First-principles data

a collision-limit estimate on ωB97M-V//PBE0-D3(BJ) gives the gas-phase reaction GeCl2(PMe3) → GeCl2 + PMe3 (remark: not checked against measurements) a log10 of the upper limit to the high-pressure-limit rate constant (s⁻¹) at 200 °C of 6.7, a log10 of the upper limit to the high-pressure-limit rate constant (s⁻¹) at 300 °C of 8.7 and a log10 of the upper limit to the high-pressure-limit rate constant (s⁻¹) at 400 °C of 10.1.
a collision-limit estimate on ωB97M(2)//PBE0-D3(BJ) gives the gas-phase reaction IrCp(chd) → IrCp + chd (chd: 1,3-cyclohexadiene) (remark: not checked against measurements) a log10 of the upper limit to the high-pressure-limit rate constant (s⁻¹) at 200 °C of -34.4, a log10 of the upper limit to the high-pressure-limit rate constant (s⁻¹) at 300 °C of -24.8 and a log10 of the upper limit to the high-pressure-limit rate constant (s⁻¹) at 400 °C of -18.0.
a collision-limit estimate on r2SCAN-D4//PBE0-D3(BJ) predicts that the gas-phase reaction Si(iBu)Cl3 → SiCl3 + iBu (remark: not checked against measurements) has a log10 of the upper limit to the high-pressure-limit rate constant (s⁻¹) at 200 °C of -17.9, a log10 of the upper limit to the high-pressure-limit rate constant (s⁻¹) at 300 °C of -11.2 and a log10 of the upper limit to the high-pressure-limit rate constant (s⁻¹) at 400 °C of -6.5.
a collision-limit estimate on r2SCAN-D4//PBE0-D3(BJ) gives the gas-phase reaction AuCl(N2) → AuCl + N2 (remark: not checked against measurements) a log10 of the upper limit to the high-pressure-limit rate constant (s⁻¹) at 200 °C of 2.2, a log10 of the upper limit to the high-pressure-limit rate constant (s⁻¹) at 300 °C of 4.8 and a log10 of the upper limit to the high-pressure-limit rate constant (s⁻¹) at 400 °C of 6.6.
a collision-limit estimate on r2SCAN-D4//PBE0-D3(BJ) predicts that the gas-phase reaction PMe3 → PMe2 + Me (remark: not checked against measurements) has a log10 of the upper limit to the high-pressure-limit rate constant (s⁻¹) at 200 °C of -12.0, a log10 of the upper limit to the high-pressure-limit rate constant (s⁻¹) at 300 °C of -6.6 and a log10 of the upper limit to the high-pressure-limit rate constant (s⁻¹) at 400 °C of -2.8.
a collision-limit estimate on r2SCAN-D4//PBE0-D3(BJ) gives the gas-phase reaction Y(dmp)3 → Y(dmp)2 + dmp (dmp: 3-dimethylaminopropyl) (remark: not checked against measurements; the functionals disagree widely) a log10 of the upper limit to the high-pressure-limit rate constant (s⁻¹) at 200 °C of -11.9, a log10 of the upper limit to the high-pressure-limit rate constant (s⁻¹) at 300 °C of -6.0 and a log10 of the upper limit to the high-pressure-limit rate constant (s⁻¹) at 400 °C of -1.9.
a collision-limit estimate on ωB97M(2)//PBE0-D3(BJ) gives the gas-phase reaction Si(NMe2)3(OMe) → Si(NMe2)3 + OMe (remark: not checked against measurements) a log10 of the upper limit to the high-pressure-limit rate constant (s⁻¹) at 200 °C of -36.3, a log10 of the upper limit to the high-pressure-limit rate constant (s⁻¹) at 300 °C of -26.5 and a log10 of the upper limit to the high-pressure-limit rate constant (s⁻¹) at 400 °C of -19.7.
a collision-limit estimate on CCSD(T)//PBE0-D3(BJ) predicts that the gas-phase reaction TaCl4(NHMe) → TaCl4 + NHMe (remark: not checked against measurements) has a log10 of the upper limit to the high-pressure-limit rate constant (s⁻¹) at 200 °C of -18.1, a log10 of the upper limit to the high-pressure-limit rate constant (s⁻¹) at 300 °C of -11.7 and a log10 of the upper limit to the high-pressure-limit rate constant (s⁻¹) at 400 °C of -7.2.